crystal; space group; system; functional; vacuum work function [eV]
RhIr3; I4/mmm; (001)-oriented surface, RhIr termination above 2 Ir; r2SCAN; 5.38
Fe2Al3; I4/mmm; (101)-oriented surface, a half layer of Al termination above Al and Al; r2SCAN; 3.89
Ti2Se3; R-3; (0001)-oriented surface, 3 Se termination above 3 Ti; r2SCAN; 5.31
PrRe4Si2; Cmmm; (010)-oriented surface, Pr termination above Si; r2SCAN; 2.76
MnCu4Sn; F-43m; (110) surface, ending in 2 Cu over MnCu2Sn; r2SCAN; 4.17
BiIrO4; P21/c; (001)-oriented surface, O termination above Bi; r2SCAN; 5.15
La3PdAg2In3; P-62m; (0001)-oriented surface, La3Pd termination above Ag2In3; r2SCAN; 2.72
La8Bi4SbTe3; R-3m; (01-12)-oriented surface, La4Bi2SbTe termination above La4Bi2Te2; r2SCAN+rVV10; 3.19
Co8Zn; I4/mmm; (301)-oriented surface, Co8Zn termination above Co8Zn; r2SCAN; 4.98
Sc2RuZn3; R-3m; (10-11)-oriented surface, a half layer of Sc termination above Zn; r2SCAN; 3.79
HfCuSiAs; P4/nmm; (001) surface, ending in 2 Cu over As; r2SCAN; 4.96
ScTi5N4; C2/m; (001)-oriented surface, Ti termination above Ti and N; r2SCAN; 3.79
Pt5InSi; P4/mmm; (100)-oriented surface, Pt3Si termination above Pt2In; r2SCAN; 5.36
ErCuSn; P63/mmc; (11-21)-oriented surface, a half layer of CuSn termination above Er; r2SCAN; 3.88
Sc6MnSb2; P-62m; (0001)-oriented surface, Sc3Sb2 termination above Sc3Mn; r2SCAN; 3.50
Cr3Pt; Pm-3n; (100)-oriented surface, Cr termination above Cr2Pt; r2SCAN; 3.86